crystal	symmetry	case	lab value	method	remark	result
gas-phase dissociation Mg(NMe2)(OH)⁻ → Mg(OH)⁻ + NMe2	-	-	-	ωB97M-V//ωB97X-D3(BJ)	not checked against measurements	dissociation energy D_0 1.99 eV
clean amorphous InGaZnO4 surface	-	C atom (in C6H15InN; bonded to 2 H, N and C) of reacted (3-dimethylaminopropyl)dimethylindium (split into C6H15InN (on O) and CH3 (on In)), coverage 0.86 per nm²	-	r²SCAN on r²SCAN+rVV10 geometries	one small patch, and a learned potential made the glass; other products may be lower	net Bader charge of the carbon atom in the ground state 0.32 e; final-state partial charge on C from Bader analysis, including the charge of the core hole -0.77 e; screening electrons gained by the adsorbate with the core hole (Bader count, which overstates charge transfer) 0.10
Si0.5Ge0.5(100)-(2×1), with one H on each dimer atom	-	O atom (in C4H9O; bonded to C, and to Si of the surface) of reacted butanal (turned into C4H9O (with H from the slab, on Si)), coverage 0.82 per nm²	-	PBEsol ΔSCF on r²SCAN+rVV10 geometries	not checked against measurements; one random arrangement of the alloy; other products may be lower	core-level O 1s binding-energy shift (relative to O bonded to C in gaseous butanal) -2.02 eV
CuAl2	I4/mcm	O migration by the interstitial mechanism, in the fastest direction, along [001], under 1 bar each of H2O and H2, as if the solution stayed dilute and no compound formed	-	r²SCAN+rVV10 + harmonic transition-state theory on rescaled r²SCAN geometries and vibrations	not checked against measurements; beyond the dilute limit, so only a formal value	log10 P (permeability in atoms/m/s, T = 100 °C) 26.0; log10 P (permeability in atoms/m/s, T = 400 °C) 23.5; log10 P (permeability in atoms/m/s, T = 800 °C) 22.5
polar orthorhombic ZrO2 doped with 12.5% Ce (cation-site basis), dopant-ordered by filling adjacent cation planes perpendicular to the Pca2_1 c axis in turn	-	stress-free, Zr28Ce4O64 cell, single domain, axis 1 the long one and 3 along the polarization as counted from fluorite	-	DFT (r2SCAN)	not checked against measurements	e33 piezoelectric coefficient -1.58 C/m2; e31 piezoelectric coefficient -1.76 C/m2; e32 piezoelectric coefficient -2.04 C/m2; e15 piezoelectric coefficient -0.20 C/m2; e24 piezoelectric coefficient 0.71 C/m2
orthorhombic LiIrB	Fddd	r2SCAN structure, axes a < b < c	-	r²SCAN+SOC	-	G/A (ballistic) across (001) 0.0849 ×10¹⁵ S/m²; G/A (ballistic) across (100) 0.114 ×10¹⁵ S/m²; G/A (ballistic) across (010) 0.140 ×10¹⁵ S/m²; G/A (ballistic) across (110) 0.131 ×10¹⁵ S/m²; G/A (ballistic) across (101) 0.120 ×10¹⁵ S/m²; G/A (ballistic) across (011) 0.128 ×10¹⁵ S/m²
AlCl3 adsorbed on GaN(10-10), with one F on each top Ga and one H on each top N	-	coverage 1.01 per nm², intact	-	r²SCAN+rVV10	at best metastable, as a reacted form is lower in r2SCAN+rVV10	E_def,surf 0.24 eV; energy cost of distorting the adsorbate from its free geometry to its adsorbed geometry 0.40 eV; adsorbate-slab interaction energy, excluding deformation energies -2.32 eV; non-local dispersion part of the adsorption energy -0.37 eV; ZPE change on adsorption 0.03 eV; top harmonic vibrational wavenumber of the adsorbate 604 cm^-1
AlHI2* dissociation to AlHI* + I* at the (111) surface of copper	-	-	-	harmonic transition-state theory on rev-vdW-DF2	this method missed its lab check on barriers	decadic logarithm of the forward rate coefficient in s⁻¹ at 200 °C 11.8; decadic logarithm of the forward rate coefficient in s⁻¹ at 300 °C 11.9; decadic logarithm of the forward rate coefficient in s⁻¹ at 400 °C 12.0; log10 of the reaction probability per incident gas molecule at 300 °C 0.0
H-Ge(100) surface (2×1, 1 H on each dimer atom)	-	etch step (*Ge)2(*GeH)GeH + NH3(g) → (*Ge)2GeH(NH2) + *GeH2 (NH3 breaking the Ge-Ge dimer bond), 1.28 nm² cell	-	transition-state theory on HSE06-D3(BJ)//r²SCAN+rVV10	r2SCAN+rVV10 missed its lab check on barriers	log10 reaction rate (s⁻¹ per free site, from gas, 1 Torr, 25 °C) -12.1; log10 reaction rate (s⁻¹ per free site, from gas, 1 Torr, 250 °C) -5.4; log10 reaction rate (s⁻¹ per free site, from gas, 1 Torr, 600 °C) -1.8; log10(k/s⁻¹) for barrier crossing from the adsorbed state at 25 °C -6.1; log10(k/s⁻¹) for barrier crossing from the adsorbed state at 250 °C 1.5
F on O's site in amorphous In-Zn oxide (In:Zn = 1:2)	-	at an O site originally bonded to Zn at 1.88 Å, In at 2.03 Å, In at 2.05 Å, Fermi level at the conduction band minimum, against ½F2 and ½O2	-	DFT (r2SCAN)	a learned potential made the glass; not checked against measurements; one site in one model	E_f (q = +1) -1.11 eV
reaction Al(CH3CH(CH2)CH3)3Cl* + ScCp2* → Sc(CH3CH(CH2)CH3)Cp2* + Al(CH3CH(CH2)CH3)2Cl* on Al/Sc-terminated Al3Sc(111)	-	-	-	rev-vdW-DF2	this method puts whole depositions too far uphill; a pose with a barely broken bond is lower	reaction energy at infinite separation of the adsorbed species -0.11 eV
cyclo[C(CH2CH3)CH2CH2CH2CH2CH]* on Ru(10-15)	-	-	-	detailed balance with unit sticking on r²SCAN+rVV10//rev-vdW-DF2	the same calculation in rev-vdW-DF2 missed its lab check on binding energies	log10 k_des(200 °C) in s⁻¹ -9.2; log10 k_des(300 °C) in s⁻¹ -4.4; log10 k_des(400 °C) in s⁻¹ -1.1
MeSO3H adsorbed on bare β-Mo2N(001)	-	coverage 0.69 per nm², intact	-	r²SCAN+rVV10	the surface is metastable, as it has a lower form; at best metastable, as a reacted form is lower in r2SCAN+rVV10	shortest O(adsorbate)-Mo(surface) bond length 2.30 Å; d_min(H···N) for O-H···N hydrogen bonds donated by the adsorbate 2.01 Å; largest change in d(S–O) from the free to the adsorbed molecule -0.052 Å; largest change in d(O–H) from the free to the adsorbed molecule 0.048 Å; largest change in d(S–C) from the free to the adsorbed molecule -0.017 Å
the gas-phase dissociative electron attachment e⁻ + TiCl(NH2)3 → TiCl(NH2)2⁻ + NH2	-	-	-	PBE0-D3(BJ)//ωB97X-D3(BJ)	not checked against measurements; a ground state's spin is unsure	0 K thermochemical threshold energy 2.93 eV
orthorhombic LuZn3	Pnma	r2SCAN structure, axes b < a < c	-	HSE06 + Boltzmann transport with a constant mean free path	the same calculation in r2SCAN missed its lab check; a component's sign depends on the scattering that is assumed	ordinary Hall coefficient R0 at 295 K in a weak field parallel to a (negative for electron-like carriers) 2.54 ×10⁻¹⁰ m³/C; ordinary RH (B ∥ b, B → 0, 295 K) -1.79 ×10⁻¹⁰ m³/C; low-field ordinary Hall coefficient RH at 295 K for B ∥ c 6.00 ×10⁻¹⁰ m³/C; direction-averaged ordinary low-field Hall coefficient RH at 295 K (negative for electrons) 2.25 ×10⁻¹⁰ m³/C
amorphous In-Ga-Zn oxide (In:Ga:Zn = 3:1:2)	-	O atom (bonded to 2 In and 1 Zn at 1.91 to 2.06 Å), defect-free, quenched sample 6	-	DFT (r2SCAN)	such values missed their lab check; a learned potential made the glass	C_Q(¹⁷O) 5.19 MHz; quadrupolar asymmetry 0.36
a-In-Zn-O (cation ratio In:Zn = 2:1)	-	O atom (bonded to 2 In and 2 Zn; 2.75 Å from the defect) at an O vacancy holding one H (charge +1; as H on metal; the missing O was bonded to 3 In and 1 Zn; nearest metals Zn at 2.2 Å, In at 2.2 Å, In at 2.3 Å, In at 2.3 Å and Zn at 3.4 Å)	-	LAK on r²SCAN geometries	such values missed their lab check; a learned potential made the glass	C_Q(¹⁷O) -2.80 MHz
polar orthorhombic (Pca21) Hf0.5Zr0.5O2 with La on 12.5% of the cation sites, Si on 6.25% of the cation sites and compensating vacancies on 3.12% of the O sites	-	stress-free, one quasi-random Hf13Zr13La4Si2O62 cell	-	hybrid DFT (HSE06)	not checked against measurements; the polar phase is strongly distorted	Hill-averaged bulk modulus 161 GPa; modulus of rigidity (Hill average) 64 GPa
interstitial O in amorphous In-Zn-O with an In/Zn atomic ratio of 5/1	-	at a site where it rests at charge 0 as a peroxide ion, with O bonded to In at 2.19 Å, In at 2.20 Å, In at 2.64 Å, and O bonded to In at 2.13 Å, In at 2.29 Å	-	DFT (r2SCAN)	a learned potential made the glass; not checked against measurements, and a related check on crystals missed; a single hole may be bound too weakly; one site in one model; includes a lasting rearrangement of the glass	(0/−1) defect level below the bottom of the conduction band -0.01 eV; (0/−1) defect level above the top of the valence band 0.95 eV
vapor-phase SiH2 insertion into a bond of MoO2Br2 producing MoO2(SiH2Br)Br	-	-	-	PBE0-D3(BJ)//ωB97X-D3(BJ)	the same calculation in ωB97M-V missed its lab check on activation energies	relative enthalpy ΔH of the singlet TS in step 2 of 2 at 298 K (separated reactants as zero) -179.7 kJ/mol
amorphous SiO2 surface with an OH density of 4.1 nm⁻²	-	reaction O-H* + Ru(tmm)(CO)3 → O-Ru(CO)3(tmm·H)* (Ru(tmm)(CO)3 = tricarbonyl(trimethylenemethane)ruthenium) at a full inhibitor layer of butyl(dimethylamino)dimethylsilane (bound by SiMe2(nBu)(NMe2) + H* → SiC6H15* + C2H7N; 2.1 per nm²), 1.45 nm² cell	-	r²SCAN+rVV10	not checked against measurements; one patch of a glass that a learned potential made; the slab has a lower form	reaction energy from the separated reactants to the adsorbed products 0.16 eV
Zn2SnO4	P4122	Ag on Sn's site	-	hybrid DFT (HSE06)	less sure for a partly filled d or f shell; the host's gap may be too narrow	(+1/0) defect level above the top of the valence band 0.99 eV; (+1/0) defect level below the bottom of the conduction band 2.34 eV; (0/−1) defect level above the top of the valence band 1.62 eV; (0/−1) defect level below the bottom of the conduction band 1.72 eV; (−1/−2) defect level above the top of the valence band 2.68 eV; (−1/−2) defect level below the bottom of the conduction band 0.65 eV
gas-phase reaction WOCl4 + SiH3N(CH3)2 → WO(N(CH3)2)Cl3 + SiH3Cl	-	-	-	PW6B95-D3(BJ)//ωB97X-D3(BJ)	not checked against measurements	heat of reaction ΔH at 298 K -65.0 kJ/mol
amorphous HfO2 surface with an OH density of 6.7 nm⁻²	-	reaction O-H* + SiMe2(nBu)(NMe2) → O-SiMe2(nBu)* + HNMe2 (SiMe2(nBu)(NMe2) = butyl(dimethylamino)dimethylsilane), 1.19 nm² cell	-	HSE06-D3(BJ)//r²SCAN+rVV10	not checked against measurements; one patch of a glass that a learned potential made	reaction energy from the separated reactants to the adsorbed products -2.25 eV; E(separated products) − E(separated reactants) -1.32 eV; reaction energy for desorption of the gaseous product 0.93 eV
4H-SiC	-	As atom occupying a C lattice site, on the 2b site with 4 Si neighbours at a mean 1.88 Å	SiC (4H, P63mc): defect level below the conduction band = 127 meV (for As, donor, cubic site)	hybrid DFT (HSE06)	a less sure level; may be too deep; the host's gap may be too narrow; this method missed its lab check	(+1/0) defect level above the top of the valence band 2.96 eV; (+1/0) defect level below the bottom of the conduction band 0.18 eV
H-capped silicon (100)-(2×1) surface, one H on each atom of the dimers	-	tricarbonyl(cycloheptatriene)molybdenum adsorbed, 1.18 nm² cell, gas at 10 Pa	-	transition-state theory on rev-vdW-DF2//r²SCAN+rVV10	not checked against measurements	log10 of the equilibrium site occupancy (fraction of sites) by the intact molecule at 250 °C, neglecting reactions -9.7
CHCCHC/HfSi(210) (Si termination, lattice parameters b < c < a)	-	-	-	r²SCAN+rVV10//rev-vdW-DF2	the same calculation in rev-vdW-DF2 missed its lab check	formation energy with CH4(g) and H2(g) as reference states 5.75 eV
adsorbed SiCl2I on Si-terminated NiSi2(111)	-	-	-	rev-vdW-DF2	this method missed its lab check	E_f (vs. HCl(g), SiH4(g), HI(g), H2(g)) -3.32 eV
e + Rh(CO)(PF3) → CO + Rh(PF3)+ + 2e (dissociative ionization, gas phase)	-	-	-	B2GP-PLYP-D3(BJ)//ωB97X-D3(BJ)	not checked against measurements	0 K thermochemical threshold energy 9.53 eV
added Ir atom in a-HfO2	-	charge -1, mean over cells' lowest sites	-	DFT (r2SCAN)	this method missed its lab check; a learned potential made the glass	nearest-neighbour distance from Ir 2.02 Å
InAs	-	interstitial H atom	-	r²SCAN+rVV10	-	net atomic charge of H from Bader analysis, defect charge state +1 -0.32 e
RuCp2 adsorbed on bare C54-TiSi2(001)	-	coverage 0.64 per nm², intact	-	r²SCAN+rVV10	partly dissociated, with a bond stretched by over 18%; the thin slab distorts; the surface is metastable, as it has a lower form	E_def,surf 0.25 eV; energy cost of distorting the adsorbate from its free geometry to its adsorbed geometry 5.11 eV; adsorbate-slab interaction energy, excluding deformation energies -7.60 eV; non-local dispersion part of the adsorption energy -0.71 eV